At the r2SCAN+SOC level, holes in the valence band of α-quartz GeO$_{2}$ (remark: The holes are so heavy that they may hop rather than move in bands, which the calculation assumes) shows a highest power factor over relaxation time (300 K) of 20 ×10¹⁰ W/(m K² s), a highest power factor over relaxation time (600 K) of 22 ×10¹⁰ W/(m K² s) and a highest power factor over relaxation time (900 K) of 22 ×10¹⁰ W/(m K² s).

At the r2SCAN level, Cu$_{2}$Al$_{3}$ (P$\bar{3}$m1, no. 164) (T = 600 K) (remark: metallic, and in good metals electrons carry most of the heat; by r2SCAN, their part is 110 W/(m K) at 300 K; the lattice part leaves out scattering by electrons, so may be too high) shows a lattice thermal conductivity of 3.4 W/(m K), an isotopically pure lattice thermal conductivity of 3.4 W/(m K), a lattice thermal conductivity in 100 nm grains of 2.8 W/(m K), a lattice thermal diffusivity of 1.2 mm²/s, an isochoric heat capacity of 2.77 MJ/(m³ K) and a heat capacity weighted anharmonic linewidth percent of frequency of 4.9.